We ran DFT (PBEsol) on an ordered Rb$_{0.8}$K$_{0.2}$F(110) slab [I4/m] (slab thickness = 12.4 Å) and found that its IP is 5.53 eV.

We ran r2SCAN meta-GGA on a NaCuZrTe$_{3}$(100) slab [Pnma] (slab thickness = 7.4 Å) and found that its IP is 3.62 eV.

We ran r2SCAN+D3(BJ) on a two-dimensional (2D) nanosheet of SrS$_{2}$O$_{6}$ [R3] (1 monolayer) and found that its IP is 8.36 eV.

We ran r2SCAN meta-GGA on the (11-20) surface of CdZn4Se4Te [R3m] (6.1 Å film) and found that its IP is 5.81 eV.